[ωB97X-D3(BJ)] reactant-complex minimum on the gas-phase potential energy surface for the protolysis AlF3 + CH3CH(CH3)OH → Al(CH3CH(CH3)O)F2 + HF, singlet: H–F distance (bond formed in the reaction) = 2.55 angstrom, Mayer bond order of the H–F bond formed in the reaction = 0.00
[HSE06 + Boltzmann transport with a constant mean free path] hcp lead, r2SCAN structure (remark: not checked against measurements): three-axis-averaged transverse orbital Δρ/ρ(0) at Bℓ = 100 T nm (ℓ the mean free path) = 1.5 %, three-axis-averaged transverse orbital Δρ/ρ(0) at Bℓ = 1000 T nm (ℓ the mean free path) = 28 %, longitudinal orbital MR (three-axis average, field × mean free path = 100 T nm) = 0.81 %, longitudinal orbital MR (three-axis average, field × mean free path = 1000 T nm) = 13 %
[DFT (r2SCAN)] corundum (alumina), Sb on the Al site (SbAl), net spin 0 μB at charge +2 and 1 μB at charge +1 (remark: one charge is never the lowest (negative U); such values missed their lab check): E(q = +2, Req of q = +1) − E(q = +2, Req of q = +2) = 1.78 eV, dimensionless Huang–Rhys coupling constant S for the defect relaxing in charge state +2 from its charge +1 geometry = 32, ħω_eff, charge state q = +2, along the +2/+1 configuration coordinate = 49 meV, E(q = +1, Req of q = +2) − E(q = +1, Req of q = +1) = 1.93 eV, dimensionless Huang–Rhys coupling constant S for the defect relaxing in charge state +1 from its charge +2 geometry = 35, ħω_eff, charge state q = +1, along the +2/+1 configuration coordinate = 49 meV
[B2GP-PLYP-D3(BJ)//ωB97X-D3(BJ)] fragmentation of an isolated AlH(OSiH3) molecule into AlH⁻ and SiH3O upon electron attachment (remark: not checked against measurements): thermochemical threshold at 0 K = 4.31 eV
[r2SCAN with spin–orbit coupling + Boltzmann transport with a constant mean free path] 3R-Ta2CS2 in R-3m, r2SCAN structure (remark: not checked against measurements; without dispersion, so weakly bound layers or chains may lie too far apart): three-axis-averaged transverse orbital Δρ/ρ(0) at Bℓ = 100 T nm (ℓ the mean free path) = 1.6 %, three-axis-averaged transverse orbital Δρ/ρ(0) at Bℓ = 1000 T nm (ℓ the mean free path) = 55 %, longitudinal orbital MR (three-axis average, field × mean free path = 100 T nm) = 0.92 %, longitudinal orbital MR (three-axis average, field × mean free path = 1000 T nm) = 27 %
[hybrid DFT (HSE06)] 3C-SiC in F-43m, interstitial Pd, in the lowest form on its migration path (remark: a rival form or path lies close; not checked against measurements): relaxation volume in charge state 0 = 17.4 Å3
[DFT (r2SCAN)] Σ35 (513)[11-2] symmetric tilt grain boundary in CsCl-type NiAl: distance from the centre of the largest interstitial void to the nearest atomic nucleus = 2.06 angstrom
[hybrid DFT (HSE06)] monoclinic zirconia in P21/c, N on the O site (NO), in its lowest form at each charge (remark: the supercell may bias an open shell's anisotropy; not checked against measurements): lowest principal value of the elastic dipole tensor for q = +4, EF = E_VBM (positive = expansive) = 2.5 eV, intermediate principal component of the defect elastic dipole in charge state +4, Fermi energy at the valence-band maximum, positive for a defect that expands the host = 10.8 eV, maximum eigenvalue of the elastic dipole tensor Pij for q = +4 and EF = E_VBM (positive = expansive) = 19.6 eV